crystal, symmetry, theory, volume [Å³/atom]
PbSrTi2O6, P-6m2, GGA-PBEsol, 13.2